1. NbSnPt2S8 in P2/m: LDA (remark: doubtful: it relaxed to a cell whose proportions differ from the given one's by over 8%) calculated band gap 0.00 eV
2. SnC2N2Te2 in P-1: r2SCAN+rVV10 volume 24.0 Å³/atom
3. CsYHgSe3 in Cmcm: TASK electron effective mass 0.39 m_e
4. SrLaBiZrO6 in R3: r²SCAN median energy of the optical transitions 7.573 eV
5. orthorhombic Al3InP4 in Amm2: GLLB-SC calculated smallest direct gap 2.569 eV
6. orthorhombic BBaGaO4 in Pnma: GGA-PBEsol formation energy -2.52 eV/atom
7. tetragonal Co3IrMoNi3 in P-4m2: WC magnetic moment 0.43 μB/atom
8. tetragonal La6O2Sn3 in I4/mmm: TASK density of states within about 0.4 eV of the Fermi level 0.397 states/eV per atom